Within r2SCAN+rVV10, Br_S defect in a free-standing 2H-WS2 monolayer (remark: not checked against measurements) is found to have a neutral defect formation energy (solid bromine and α-sulfur references) of 2.24 eV.
the gas-phase reaction ZrCl(OiPr)3 → ZrCl(OiPr)2 + OiPr was studied in a collision-limit estimate on ωB97M-V//PBE0-D3(BJ) (remark: not checked against measurements), where its log10 of an upper bound on the high-pressure rate constant in s⁻¹ at 200 °C equals -33.4, its log10 of an upper bound on the high-pressure rate constant in s⁻¹ at 300 °C equals -24.0 and its log10 of an upper bound on the high-pressure rate constant in s⁻¹ at 400 °C equals -17.4.
Si-C bond scission in Si(OSiH3)3-CH3 (low-k SiCOH cluster model) by aqueous F⁻ in the presence of NH4⁺ (direct mechanism with no adduct intermediate, 3 additional explicit waters, preformed etchant complex at 1 mol/L) was studied in ωB97M-V/C-PCM//B3LYP-D4 (remark: this method missed its lab check; the change with temperature is unreliable), where its per-bond log10 TST rate (rate in s⁻¹) for 1 M preassociated etchant at T = 80 °C equals -16.9.
Within B2GP-PLYP-D3(BJ)//ωB97X-D3(BJ), the gas-phase dissociative electron attachment e⁻ + Ir(C5Me5)(CO)2 → Ir(CO)2⁻ + C5Me5 (remark: not checked against measurements) is found to have an E_th (thermochemical, 0 K) of 2.21 eV.
Within transition-state theory on r2SCAN+rVV10, the reaction ZrCl4 → ZrCl3* + Cl* (dissociative adsorption) on pristine TiN(100) surface (cell cross-section 1.16 nm² parallel to the surface) (remark: this method missed its lab check on barriers) is found to have a log k (base 10, s⁻¹) referenced to the adsorbed state, T = 100 °C of -6.9, a log k (base 10, s⁻¹) referenced to the adsorbed state, T = 200 °C of -2.6, a log k (base 10, s⁻¹) referenced to the adsorbed state, T = 300 °C of 0.2 and a log k (base 10, s⁻¹) referenced to the adsorbed state, T = 400 °C of 2.1.
yttrium- and scandium-doped Pca2_1 Hf0.5Zr0.5O2 with the two dopants on 6.25% and 6.25% of the cation sites respectively and 3.12% of the O sites vacant for charge compensation (σ = 0, single SQS configuration, Hf14Zr14Y2Sc2O62) was studied in HSE (remark: not checked against measurements; the polar phase is strongly distorted), where its average ion-clamped dielectric constant ε_∞ equals 4.43.
Within r2SCAN+rVV10 on rev-vdW-DF2 geometries, an ordered monolayer of the phosphonic acid C2H7O3P (R-PO(OH)2 → RPO3H* + H*, R = ethyl, H* on a surface anion) on bare anatase TiO2(101) (remark: not checked against measurements; a small difference, which magnifies errors) is found to have a ΔE per added molecule (2.58 → 3.45 molecules/nm², ΔE < 0 favorable) of -2.2 eV.
Within PBE0-D3(BJ)//ωB97X-D3(BJ), the gas-phase dipolar dissociation e⁻ + BH(NH3) → BH⁻ + NH3⁺ + e⁻ (remark: not checked against measurements; a ground state's spin is unsure) is found to have an E_th (thermochemical, 0 K) of 10.49 eV.